Computed values

Calculations on a neutral La interstitial (Laᵢ) in LaRu₂GeP [I4mm] (25-atom cell) with DFT (PBEsol) yield an average DOS within approximately ±0.4 eV of the Fermi level of 0.412 states/eV per atom.
With HISS, we obtain for HfAu [Pmma] (remark: doubtful: it relaxed to a cell whose proportions differ from the given one's by over 8%) a mean atomic volume of 19.4 Å³/atom.
Calculations on Zn substituting for Al (ZnAl) (site 3 of 4) in Ru₅Rh₂Al₇ [P2/m] (1 in 14) with DFT (PBEsol) yield a substitution energy E_sub of 1.63 eV.
With r2SCAN meta-GGA, we obtain for O substituting for P (OP) in Zr₅Pb₃P [P6₃/mcm] (1 in 4) an average DOS within approximately ±0.4 eV of the Fermi level of 0.514 states/eV per atom.
Calculations on a neutral Ti-on-Mo antisite defect (TiMo) (site 1 of 2) in WTiMo₂Te₈ [P1] (24-atom cell, from the pure elements) with r²SCAN+rVV10 yield an E_f of -0.69 eV.
Calculations on Hg substituting for Al (HgAl) in BeAl₂SiN₄ [I4̄2m] (1 in 16) with DFT (PBEsol) yield a theoretical max. energy gap near EF of 2.785 eV and a theoretical highest occupied to lowest unoccupied eigenvalue gap of 0.000 eV.
Calculations on Nb substituting for Pd in delafossite PdCoO2 [R-3m] (1 in 7) with r²SCAN+rVV10 yield a substitution energy E_sub of -1.74 eV.
With vdW-DF-cx, we obtain for the (1 0 0) surface plane of Ta₂NbW₂Mo₄ [C2/m] (19.3 Å film) a theoretical energy band gap of 0.00 eV.
Calculations on a (001) film of Y₂Sb (about 8 Å thick, with Sc for the outermost Y) with PBEsol+SOC yield an average DOS within approximately ±0.2 eV of the Fermi level of 1.017 states/eV per atom.
Calculations on LaCoBC [Cc] with HSE06 hybrid DFT (remark: doubtful: it includes the strain energy of another functional's geometry) yield a heat of formation of -0.14 eV/atom.
With SevenNet-l3i5 (machine-learned potential), we obtain for Ti2Cr2CuTe8 [Imm2] a mean atomic volume of 26.7 Å³/atom.
Calculations on a neutral Si vacancy (next to 1 Ge, 4 Si, 3 Ta and 2 Ti) in Ti2Ta2Ge3Si5 [C2] (24-atom cell) with r²SCAN+SOC yield an average DOS within approximately ±0.4 eV of the Fermi level of 0.382 states/eV per atom.
Calculations on the (0 0 1) surface plane of ZrTaSi [I4/mmm] (14.6 Å film) with r2SCAN meta-GGA yield a theoretical energy band gap of 0.00 eV.
Calculations on In substituting for Pb (InPb) (next to 4 S and 2 Se) in PbSnSSe [P2/m] (1 in 8) with r²SCAN+rVV10 yield a theoretical highest occupied to lowest unoccupied eigenvalue gap of 0.000 eV.
Calculations on the (010) surface of HfCo6Ga5 [Cmmm] (6.1 Å film) with DFT (PBEsol) yield an average DOS within approximately ±0.2 eV of the Fermi level of 0.908 states/eV per atom, a spin polarisation in the vicinity of the Fermi level of -11.10 % and a maximum site-projected spin moment of 0.255 Bohr magnetons.
Calculations on the (1 0 0) surface plane of ZrNi₂In₅ [I4/mmm] (6.5 Å film) with SevenNet-l3i5 (machine-learned potential) yield a surface energy γ of 0.78 J/m^2.